Computed values

HfTaZr2Ti4Si8 [Cm] was studied in DFT (PBEsol), where its mean distance from Hf to its 7 nearest neighbours equals 2.723 Å and its mean distance from Ta to its 7 nearest neighbours equals 2.701 Å.